First-principles data

Compound & Space group & Case & expt. & Functional & Remark & Electron affinity χ [eV] \\
\hline
GeSiO4 & C2221 & (110) surface, 15.0 Å film & - & DFT (PBEsol) & - & 4.09 \\
SnSi2Ge3 & No. 44 & (010) face, 18.0 Å film, hydrogen-capped & - & SCAN & - & 3.59 \\
rutile hafnium oxide & - & (001) face, 6.4 Å film & HfO2 (phase not stated): electron affinity = 2.5 eV & DFT (PBEsol) & - & 2.25 \\
β-silicon nitride & - & (0001) face, 7.3 Å film & Si3N4 (amorphous): electron affinity = 2 eV & vdW-DF & - & 3.97 \\
Ga2TeSe & - & 2D sheet & - & DFT (PBEsol) & doubtful & 4.44 \\
Zn2Hg3Se2Te3 & No. 160 & (11-20) face, 6.7 Å film & - & DFT (PBE) & - & 4.27 \\
SnSSe & P3m1 & sheet, 3 layers & - & PBE+D3(BJ) & doubtful & 5.55 \\
MoSeTe & - & 2D sheet & - & DFT (PBE) & doubtful & 3.77 \\
gallium(II) sulfide (GaS) & - & neutral S-on-Ga antisite in a sheet, 36-atom cell & - & r2SCAN+rVV10 & doubtful & 5.93 \\
PbSnSSe & - & 2D sheet & - & r2SCAN meta-GGA & - & 2.86 \\
BiSbTe3 & R3m & sheet, 1 layer & - & PBE0@PBE & doubtful & 3.79 \\
VOCl & Pmmn & sheet, 1 layer & - & PBE+U & - & 4.70 \\
mercury zinc sulfide HgZnS2 & No. 156 & (11-20) face, 7.9 Å film & - & DFT (PBEsol) & - & 4.37 \\
Hg2SiO4 & No. 70 & 2D sheet, 2 layers & - & HSE06@PBE & - & 3.73 \\
gallium aluminum phosphide GaAlP2 & No. 115 & (100) face, 5.8 Å film & - & HSE06@PBE & - & 4.92 \\
lithium gallium aluminum oxide Li2GaAlO4 & No. 12 & (010) face, 7.1 Å film & - & r2SCAN meta-GGA & - & 2.88 \\
BiSbSeTe2 & No. 160 & 2D sheet, 1 layer & - & HSE06@PBE & doubtful & 4.20 \\
Al2Ga2SiO8 & No. 12 & (001) face, 15.0 Å film & - & DFT (PBEsol) & - & 5.13 \\
alpha′-gallium(III) sulfide & No. 9 & (010) face, 12.8 Å film & - & DFT (PBEsol) & - & 4.25 \\
boron thiophosphate (BPS4) & No. 82 & (100) face, 13.2 Å film & - & DFT-LDA & - & 3.28 \\
magnesium zinc oxide MgZnO2 & No. 166 & (10-10) face, 5.2 Å film & - & rev-vdW-DF2 & - & 3.63 \\
Cu2GeSe3 & Cc & (010) surface, 11.8 Å film & - & DFT (PBEsol) & - & 4.75 \\
AlTlPAs & No. 156 & (11-20) face, 10.3 Å film & - & optB86b-vdW & - & 4.44 \\
Sb2SSeTe & No. 11 & (010) face, 6.1 Å film & - & HSEsol & doubtful: the cell's symmetry or starting geometry may have kept it from a lower structure & 4.71 \\